DFT results

HSE06 on r2SCAN geometries run on a-InZnO (In:Zn = 1:3), H atom (of a hydroxyl; nearest O at 1.006 and 1.62 Å; its O has Zn at 2.00 Å (which has 4 O), Zn at 2.01 Å (4 O), In at 2.24 Å (3 O)) at interstitial H (charge -1; as a hydroxyl; nearest metals Zn at 2.3 Å, Zn at 2.4 Å, Zn at 2.4 Å, In at 2.7 Å and Zn at 2.8 Å) (remark: such values missed their lab check, which had only other elements; a learned potential made the glass; it may ionize in a larger cell; metals trap two of the electrons, and in HSE06 such forms are almost never as stable as charge +1; includes a lasting rearrangement of the glass) finished: C_Q(²H) = 0.176 MHz, quadrupolar asymmetry = 0.04
PBEsol run on Se-substituted polar orthorhombic Hf0.5Zr0.5O2 (Pca2_1) with Se on 3.12% of the anion sites, fully relaxed, one Hf16Zr16O62Se2 SQS, lowest unconstrained polarization switching pathway found for 32 f.u. (remark: not checked against measurements; the path passes a structure below both polar states) finished: ferroelectric switching barrier = 22.4 meV per formula unit